| formula | system | method | remark | ¹¹B→¹⁰B isotope shift of the harmonic frequency for the defect's B atom [cm^-1] |
|---|---|---|---|---|
| low quartz (O$_2$Si) | complex formed by a B atom occupying a Si lattice site and an interstitial Cu atom ($\mathrm{B_{Si}}$–$\mathrm{Cu_{i}}$), charge 0, C1 symmetry, local vibrational mode: the 3rd highest of 4, mostly of atoms other than the defect's B, in a phonon gap | DFT (r2SCAN) | its lab check passed, but had no case like this | 2.5 |